compound; space group; case; theory; remark; WF [eV]
TaWO4; Cmmm; (010)-oriented surface, thickness t = 3.5 Å; PBEsol; -; 5.2
WMo2CrN4; P-3m1; (11-20)-oriented surface, thickness t = 5.6 Å; r²SCAN; doubtful; 4.3
lutetium nickel borocarbide; I4/mmm; (100)-oriented surface, thickness t = 6.9 Å; PBEsol; -; 4.4
TaTi2Se6; C2/m; sheet, 2 layers; optB86b-vdW; -; 5.2
Zr3Te2S; R32; (10-10) surface, 5.5 Å film; HSE03; -; 3.8
CoPt2Cu; Pmmm; (110)-oriented surface, thickness t = 4.3 Å; revPBE; -; 5.0
AuCdSb; F-43m; (110)-oriented surface, thickness t = 9.4 Å; PBE; -; 4.3
HfSeTe; P3m1; freestanding sheet, 5 layers thick; PBE+D3(BJ); doubtful; 4.9